DFT results

Ag3NO3Se (R3c, rhombohedral), uniaxially strained by +1% along [1-100] by DFT-r2SCAN → mean transverse strain -0.406 %
Pt7Co2 (Fmmm, orthorhombic) by DFT-HSE06 → calculated band gap 0.00 eV
ZnInAsTe (R3m) by DFT (LDA) → volume 27.9 Å³ per atom
SnIBr2 (C2/m, monoclinic) by CAM-B3LYP → calculated band gap 5.49 eV